Computed values

| Compound | Symmetry | Case | Theory | Nearest-neighbour Y–S distance, charge state +1 [Å] | off-centre displacement of the Y atom at charge +1 [Å] |
|---|---|---|---|---|---|
| Zn4SeS3 | #215 | Y_Zn center, an ordered alloy | DFT-HSE06 | 2.57 | 0.08 |